DFT results

gaseous Co(CO)2(NO)(PMe3)⁻ (doublet, anion of: dicarbonyl(nitrosyl)(trimethylphosphine)cobalt) was studied in ωB97X-D3(BJ), where its Co Hirshfeld charge equals -0.16 e, its lowest CO ligand charge (Hirshfeld) equals -0.27 e, its most positive Hirshfeld fragment charge of any coordinated CO equals -0.23 e, its Hirshfeld fragment charge, NO equals -0.40 e, its Hirshfeld charge on the trimethylphosphine ligand equals 0.05 e and its Hirshfeld spin density on Co equals -0.60.

Within ωB97X-D3(BJ), gaseous CoCp(chd)⁻ (doublet, anion of: (1,3-cyclohexadiene)(cyclopentadienyl)cobalt) is found to have a Co Hirshfeld charge of 0.06 e, a net Hirshfeld charge on the C₅H₅ ligand of -0.46 e, a Hirshfeld charge on the 1,3-cyclohexadiene ligand of -0.61 e, a Hirshfeld spin density on Co of 1.14, a total Hirshfeld spin population of the C5H5 fragment of 0.08 and a Hirshfeld spin population on the 1,3-cyclohexadiene ligand of -0.21.